Simulation summary

formula	symmetry	theory	remark	formation enthalpy [eV atom⁻¹]
Ba-Au-Sn compound Ba2Au2Sn	Immm	r²SCAN+SOC	doubtful: it includes the strain energy of another functional's geometry	-0.8
MnNiSn	F-43m	hybrid DFT (HSE06)	doubtful: it includes the strain energy of another functional's geometry	-0.2
ordered Mo0.5W0.5O3	P1	N12	doubtful	-2.0
Ba4ZnAg2Al	Pmm2	PET-OMat-S (machine-learned potential)	-	-0.2
Pd-Cu-Al compound Pd2CuAl3	P4/mmm	PET-MAD-S 1.6 (machine-learned potential)	-	-0.7
CsRb4CuSb2 (cesium rubidium copper antimonide)	R-3m	TPSS	doubtful: it includes the strain energy of another functional's geometry	-0.3
Zr2TaSe6 (zirconium tantalum selenide)	C2/m	r²SCAN+D3(BJ)	-	-1.3
Zr-Hf-Ti-Pd compound Zr3HfTi2Pd6	Cmmm	DFT (LDA)	doubtful: it includes the strain energy of another functional's geometry	-0.6
H4AlInCl10	P1	r²SCAN+D3(BJ)	doubtful: it includes the strain energy of another functional's geometry	-1.1
Ti6Co5Ir	Immm	hybrid DFT (HSE06)	doubtful: it includes the strain energy of another functional's geometry	-0.6
AsCu2K4Sb	Amm2	PBEsol+D3	-	-0.3
Sc-Au-Cu-Zn compound Sc3Au2CuZn3	P-62m	vdW-DF	doubtful: it includes the strain energy of another functional's geometry	-0.5
La-Zn-Ga compound La2ZnGa2	C2/m	DFT-PBEsol	-	-0.6
MgZnNa4Si2Se8	Amm2	DFT-PBEsol	-	-0.8
ScZr2P (scandium zirconium phosphide)	Cmcm	DFT-PBEsol	-	-0.9
BaO6PbSnTi	Pmmm	hybrid DFT (HSE06)	-	-2.3
Ti6Al2O (titanium aluminum oxide)	P-3m1	DFT-PBEsol	-	-0.9
Sc4AgCu	P4/mmm	hybrid DFT (HSE06)	doubtful: it includes the strain energy of another functional's geometry	-0.2
Rh-Ag-Au compound RhAg5Au3	Imm2	PET-OMat-S (machine-learned potential)	-	0.0
Fe-Ni-Cu compound Fe3Ni2Cu	C2	DFT (r2SCAN)	-	0.0
BCCuY	P4/nmm	DFT-PBEsol	-	-0.4
Cu3Nb2O8 (copper niobium oxide)	P-1	MACE-MPA-0 (machine-learned potential)	not the ground state	-1.7
Au-Ag compound Au2Ag3	C2/m	optB86b-vdW	doubtful: it includes the strain energy of another functional's geometry	-0.1
Y-Co-Ir-Rh compound Y2Co2IrRh	C2/m	DFT (r2SCAN)	not the ground state; doubtful	-0.6